Computed values

Calculations on CsI7Zn3 [P3m1, trigonal] with hybrid DFT (HSE06) yield a calculated Eg of 2.77 eV. With DFT (r2SCAN), we obtain for the (051) Mn2Pt3Sb3Th surface [Imm2, orthorhombic] a surface energy γ of 1.01 J/m2. Calculations on the (01-18) PSr2 surface [R-3m, rhombohedral] with DFT (r2SCAN) (remark: perhaps lowered by a distortion) yield a surface energy γ of 0.47 J/m2. With r2SCANh, we obtain for Ag15Ge2N32P15 [P2, monoclinic] a V/N of 11.1 Å^3/atom. With DFT (r2SCAN), we obtain for Hf5N12Ta3 [I2_13, cubic] a bulk modulus B of 254 GPa. Calculations on CMn2Zn [P6_3/mmc, hexagonal] with DFT (r2SCAN) yield a G-modulus of 98 GPa and an elastic modulus of 239 GPa. With HSE06 with spin-orbit coupling where it matters, at 300 K, we obtain for Y2GeO5 [C2/c] (carriers: electrons) an n-type DOS effective mass md* at the HSE06 level of 0.47 m_e. With RPBE, we obtain for the (001) ordered TiGe0.5Si1.5 surface [Pmma, orthorhombic] a ΔE_ads of undissociated H2O at the RPBE level of -0.06 eV. Calculations on Rb3AgMg4(PO4)4·4H2O [P1, triclinic] with DFT (r2SCAN) yield a G-modulus of 27 GPa and an elastic modulus of 69 GPa. With r2SCAN+rVV10, we obtain for GeS2 [P4_2/nmc, tetragonal] (non-spin-polarized) a crystal density of 3.43 g cm⁻³ and a cohesive energy of 3.76 eV/atom. When GeS2 (orthorhombic, Fdd2) is measured, the density is 2.94 g/cm³ (single crystal). When GeS2 (phase not stated) is measured, the cohesive energy is 3.63 eV per atom (heats of formation). Calculations on Mo2Nb2O11 [Imm2, orthorhombic] with r2SCAN+rVV10 yield a calculated Eg of 2.16 eV. Calculations on the (230) BNb11Si11Ta surface [P1, triclinic] with DFT (r2SCAN) yield a surface energy γ of 1.51 J/m2. Calculations on a (01-12) slab of keithconnite (Pd20Te7) with DFT (r2SCAN) yield a surface energy γ of 0.84 J/m2. With DFT (r2SCAN), we obtain for BRh6Ti2 [Fm-3m, cubic] a bulk modulus B of 251 GPa. With r2SCAN+rVV10, we obtain for Bi15MoSb16Te48 [Cm, monoclinic] a crystal density of 6.95 g cm⁻³, an E_hull (compound itself excluded from the hull) of 11 meV per atom and a cohesive energy of 2.81 eV/atom. Calculations on O8P2V3 [R-3m, rhombohedral] with hybrid DFT (HSE06) yield a calculated minimum direct band gap of 3.81 eV, a crystal density of 4.27 g cm⁻³ and an E_hull (compound itself excluded from the hull) of 61 meV per atom. Calculations on the (011) Ga8Pd3Tb3 surface [Imm2, orthorhombic] with DFT (r2SCAN) yield a surface energy γ of 1.22 J/m2. With DFT (r2SCAN), we obtain for B6SiTi4 [P-6m2, hexagonal] a bulk modulus B of 223 GPa. Calculations on LuO4Tm [P2_1/m, monoclinic] with r2SCAN+rVV10 yield a crystal density of 9.34 g cm⁻³ and an E_hull (compound itself excluded from the hull) of 2 meV per atom. Calculations on AsPt3Te2 [Cmcm, orthorhombic] with DFT (r2SCAN) yield a V/N of 21.1 Å^3/atom. With DFT (r2SCAN), we obtain for the (114) B6V5 surface [I4_1/amd, tetragonal] a surface energy γ of 3.31 J/m2. With DFT (r2SCAN), we obtain for AlCa2FO4Sr [I4/mcm, tetragonal] a formation energy from the elements of -3.43 eV/atom. With r2SCAN+U, we obtain for W2O5 [P2/m] a G-modulus of 80 GPa and an elastic modulus of 214 GPa. With r2SCAN+rVV10, we obtain for NaCdIn2(PO4)3 [C2/c] a G-modulus of 44 GPa and an elastic modulus of 113 GPa.